{"compound": "undercoordinated Si atom with a dangling bond and bonds to one Ge and two Si near the interface of nitrogen-incorporated SiO2 on Si0.75Ge0.25(110) constrained in plane to the Si lattice", "system": "0.7 Å into the Si0.75Ge0.25 from interface 1, Fermi level at the VBM of Si0.75Ge0.25, against H2 molecules", "method": "DFT-r2SCAN", "remark": "one site in one model; not checked against measurements", "formation energy from the H-passivated site (charge +1) [eV]": 1.38, "formation energy from the H-passivated site (charge 0) [eV]": 1.10, "formation energy from the H-passivated site (charge -1) [eV]": 1.55}
{"compound": "Si dangling bond (backed by three Si) near the interface of SiO2 on Si(001) under 1.5% biaxial compression", "system": "0.9 Å into the Si from interface 2, Fermi level at the VBM of Si, against H2 molecules", "method": "DFT-r2SCAN", "remark": "one site in one model; not checked against measurements", "formation energy from the H-passivated site (charge 0) [eV]": 1.05, "formation energy from the H-passivated site (charge -1) [eV]": 1.59}
{"compound": "C dangling bond (backed by three Si, a C adatom on the hollow site) near the interface of SiO2 on the polar faces of 4H-SiC (model 3)", "system": "0.4 Å into the amorphous SiO2 from interface 1, the Si face, (0001), of 4H-SiC against SiO2, Fermi level at the VBM of 4H-SiC, against H2 molecules", "method": "HISS", "remark": "one site in one model; not checked against measurements", "formation energy from the H-passivated site (charge +1) [eV]": 2.18, "formation energy from the H-passivated site (charge 0) [eV]": 2.49, "formation energy from the H-passivated site (charge -1) [eV]": 5.09}